With MACE-MPA-0 (machine-learned potential), we obtain for a neutral Se-on-S antisite (Se_{S}) (site 1 of 2) in Pb6S2SeTe3 in No. 5 (supercell size: 36 atoms, reference: pure elements) a formation energy of -0.16 eV. With LDA, we obtain for Cl incorporated on the P sublattice (Cl_{P}) (site 2 of 2) in Y6P3TeSe2 in No. 2 (1/9 substitution) (remark: doubtful: it includes the strain energy of another functional's geometry) a substitution energy E_sub of 0.45 eV. With GGA-PBEsol, we obtain for a (11-20)-oriented surface of TaVMoC2 in No. 160 (d_slab = 6.0 Å) a work function of 3.98 eV. With r2SCAN+SOC, we obtain for the (100) surface of RuB in Immm (7.2 Å film) a density of states N(E) averaged over approximately EF ± 0.2 eV of 0.580 states/eV per atom. Calculations on Cd substituting for Zn in ZnBr2 in I-42d (1 in 10) with PET-OMat-S+D3(BJ) (machine-learned potential) yield a substitution energy E_sub of 0.16 eV. Calculations on La3Co3Sb in No. 176 with PBEsol+DMFT yield a largest lasting magnetic moment of any d shell in the paramagnetic regime of 0.483 μB, a highest instantaneous on-site magnetic moment of the d electrons of 1.502 μB and a quasi-particle mass in units of the bare band mass of 1.644. With GGA-PBEsol, we obtain for a (110)-oriented surface of LaYAg2 in No. 225 (d_slab = 5.2 Å) a work function of 2.98 eV. Calculations on HfTa3C2As2 in No. 156 with rev-vdW-DF2 yield a computed band gap Eg of 0.00 eV. With HLE17, we obtain for a (110)-oriented surface of B2NP in No. 26 (d_slab = 5.0 Å) a conduction band minimum below the vacuum level of 3.85 eV. With vdW-DF2, we obtain for a sheet of ZrSnSe4 in P2/c (2 layers) a cleaving energy of 0.25 J/m². Calculations on a two-dimensional (2D) nanosheet of Bi5SbS2Te7 in No. 8 (layer count 2) with HISS (remark: doubtful) yield a VBM depth below vacuum of 5.74 eV. Calculations on B incorporated on the N sublattice (B_{N}) (site 3 of 3) in HfTa5N6 in No. 164 (1/24 substitution) with HSE yield a substitution energy E_sub of 2.03 eV. Calculations on CdSbI in No. 11 with SevenNet-l3i5+D3(BJ) (machine-learned potential) (remark: doubtful: it relaxed to a cell whose proportions differ from the given one's by over 8%) yield a heat of formation of -0.37 eV/atom. With r²SCAN, we obtain for La3Ag2 in No. 69 a density of states N(E) averaged over approximately EF ± 0.4 eV of 1.116 states/eV per atom, a shear modulus (VRH average) of 17.89 GPa, a VRH Young's modulus of 46.16 GPa, a νH of 0.290, a longitudinal acoustic velocity (polycrystalline average) of 2.918 km/s and a polycrystalline shear wave velocity of 1.587 km/s. With GGA-PBEsol, we obtain for Fe2Ge8As3P5 in No. 1 a conduction-band effective mass of 0.30 mₑ. With r²SCAN, we obtain for a (001)-oriented surface of VB in No. 62 (d_slab = 4.3 Å) a mean distance to the closest neighbouring atom of 1.934 Å, a height difference between the highest and lowest nuclei in the film of 2.973 Å and a minimum atomic pair distance r_min of 1.717 Å.